DFT results

Within DFT-PBE, a free-standing 2D crystal of WS₂ (+2% equibiaxial in-plane strain) (remark: without LO-TO splitting) is found to have a highest zone-center phonon frequency of 410 cm⁻¹.